According to DFT-PBEsol, Ag2Li2OI2 (I4/mmm) has a density of 5.747 g/cm³, a mean distance to the nearest neighbour of 2.291 Å, a lattice constant a of 4.523 Å, a lattice constant c of 14.11 Å and a mean distance from the Ag site to its 2 nearest neighbours of 2.261 Å.
According to PBE+U, orthorhombic Li2GdIn4 (Pnma) has a lattice constant a of 18.90 Å, a lattice constant b of 4.726 Å and a lattice constant c of 7.098 Å.
According to DFT-PBEsol, rhombohedral Ga2NAs (R3m) (on the lattice of Ga2NP) has a mean distance to the nearest neighbour of 2.050 Å and a mean distance from the As site to its 4 nearest neighbours of 2.314 Å.
According to SevenNet-0 (machine-learned potential), monoclinic SnGe2Si2 (Cm) (remark: without LO-TO splitting) has a top optical phonon of 394 cm-1.
At the DFT-PBE level, monoclinic CrTiCN (Cm) shows a density of states within about 0.4 eV of the Fermi level of 0.334 states/eV per atom and a largest spin moment on one atom of 1.934 μB.
At the DFT-PBE level, TiSiC2 (P63mc) (on the lattice of HfSiC2) shows a hole mass (harmonic mean over directions) of 1.070 m_e.
According to DFT-PBE, tetragonal HfZrO4 (HZO) (P-4m2) (-0.5% biaxial strain in the (110) plane) has an energy relative to the unstrained cell of 0.767 meV/atom and a mean in-plane stress, positive in tension of -1.974 GPa.
According to DFT-PBE, monoclinic HfZrTi2O8 (P2) has an energy of formation of -3.22 eV/atom.